DFT results

NaCdAs [F-43m] by MACE-MPA-0 (machine-learned potential) => compression modulus 43 GPa
La2ZnCu3 [Pmm2] by DFT-PBEsol => compression modulus 70 GPa
monoclinic LiVO3 [#8] by DFT-r2SCAN => compression modulus 45 GPa
La2Ni2Ga [Immm] by DFT-r2SCAN => compression modulus 79 GPa
cubic KBaSb [#216] by PET-OMat-S+D3(BJ) (machine-learned potential) => compression modulus 18 GPa
tetragonal PtCu2Al [#123] by DFT-r2SCAN => compression modulus 182 GPa
AlIn3P2AsSb [P1] by DFT-PBEsol => compression modulus 61 GPa
monoclinic PbSn5Te6 [#12] by PET-MAD-S 1.6 (machine-learned potential) => compression modulus 38 GPa